Simulation summary

Task: estimate the GGA-PBEsol result for tellurium replacing sulfur (Te(S)) (4-fold site) in trivanadium tetrasulfide (V3S4) in P63/m, hexagonal (1 out of 16).
Answer: substitution energy 1.45 eV

Task: estimate the HISS result for bismuth replacing tin (BiSn) in Ca3PtGa3Sn2 in P31m, trigonal (1 out of 6).
Answer: mean density of states in a window of roughly ±0.4 eV centred on EF 0.215 states/eV per atom

Task: estimate the GGA-PBEsol result for Au2AgAl in P4/mmm, tetragonal.
Answer: lowest ω_opt(Γ) (< 0 if imaginary) 63.21 1/cm

Q: What does GGA-PBEsol give for Ti3RhPt2 in P4/mmm, tetragonal?
A: The mean atomic volume is 14.8 A^3/atom.

Task: estimate the GGA-PBEsol result for the (0 1 0) surface of RbHg2InTe4 in I222, orthorhombic (13.2 Å thick film).
Answer: IP 5.47 eV

Task: estimate the r2SCAN meta-GGA result for the (001) surface of CrBr2 in P42/mnm (3.7 Å film).
Answer: electron affinity (EA) 5.00 eV

Task: estimate the rev-vdW-DF2 result for a neutral magnesium interstitial (Mg(i)) in MgPb2SnS4 in P-1, triclinic (32 atoms per supercell, pure elements as reference) (remark: doubtful: it includes the strain energy of another functional's geometry).
Answer: formation enthalpy 1.03 eV

Q: What does vdW-DF-C09 give for the (100) surface of ZrIr2In in I4/mmm (8.6 Å film)?
A: The work function is 4.03 eV.

Task: estimate the HSE06 hybrid DFT result for the (100) surface of SrTiNiAs2 in I-4m2 (5.9 Å film) (remark: doubtful: it includes the strain energy of another functional's geometry).
Answer: E_surf 1.24 J m⁻²

Task: estimate the r²SCAN+D3(BJ)-ATM result for the (100) surface of Ti2TaNb3 in P-1 (10.4 Å film).
Answer: work function 3.94 eV

Q: What does PET-OMat-S+D3(BJ) (machine-learned potential) give for a neutral vacancy on the selenium sublattice (VSe) (next to 2 Ge and 1 Sn) in a sheet of Ge6SnSe8 (30 atoms per supercell, pure elements as reference)?
A: The formation enthalpy is 1.30 eV.

Task: estimate the HSE06 hybrid DFT result for the (0 1 0) surface of AcLaS4 in Cm, monoclinic (7.7 Å thick film).
Answer: nearest-neighbor distance averaged over all atoms 2.589 Å, height difference between the highest and lowest nuclei in the film 5.265 Å and minimum atomic pair distance r_min 2.104 Å

Task: estimate the r2SCAN meta-GGA result for cadmium replacing cobalt (CdCo) in L21 NbCo2Al (6.25% Cd doping).
Answer: mean density of states in a window of roughly ±0.4 eV centred on EF 0.271 states/eV per atom, spin polarisation near the Fermi level 34.39 %, total magnetization of the cell 15.81 Bohr magnetons and maximum atom-resolved spin moment 1.281 Bohr magnetons

Q: What does BEEF-vdW give for the (10-11) surface of MnPt2Al4 in R-3m, rhombohedral (10.8 Å thick film)?
A: The work function is 4.52 eV.

Q: What does HSE06 hybrid DFT give for germanium replacing aluminum (GeAl) in Pd3Al in I4/mcm, tetragonal (1 out of 8)?
A: The substitution energy is 0.83 eV.

Q: What does GGA-PBEsol give for Cd5PbS6 in C2/m, monoclinic?
A: The longitudinal wave velocity of the polycrystalline aggregate is 4.366 km/s, the transverse sound velocity vt of the polycrystalline aggregate is 2.297 km/s and the Debye characteristic temperature from elastic data is 279.1 K.